Crystal & Symmetry & Case & Functional & Theoretical band-gap energy [eV] & experiment \\
\hline
Sc2Ge2Te5 & P-3m1 & -3% uniaxial strain along [1-100] & B3LYP & 1.29 & - \\
BiVTe4 & P-6m2, No. 187 & - & r2SCAN meta-GGA & 0.00 & - \\
sulvanite-type Cu3TaSe4 & P-43m, No. 215 & - & HSE06 hybrid DFT & 2.54 & band gap 2.35 eV (sulvanite) \\
Cr2OSCl2 & Pmm2 & on the lattice of Cr2OSBr2 & HSEsol & 2.39 & - \\